Computed values

Within r2SCAN+rVV10//rev-vdW-DF2, Si₃H₈* → SiH₃SiHSiH₃* + H*, Co/Si-terminated CoSi(100), 3.2 Me-amd nm⁻² precoverage (1.56 nm² cell, Me-amd: N,N'-dimethylacetamidinate) (remark: the same calculation in rev-vdW-DF2 missed its lab check on clean surfaces' barriers; the layer has a lower arrangement that the search missed; the barrier may be far too high, as the path may not begin at the reactant's lowest pose; the slab's lower magnetic state isn't used) is found to have an energy of the activated complex relative to the reactant in the gas phase of -0.31 eV.
BCl₃ on the bare niobium (110) surface (molecular adsorption, coverage 0.81 nm⁻²) was studied in r2SCAN+rVV10 (remark: this method missed its lab check; at best metastable, as a reacted form is lower in r2SCAN+rVV10), where its adsorption energy E_ads (negative = exothermic) equals -2.54 eV.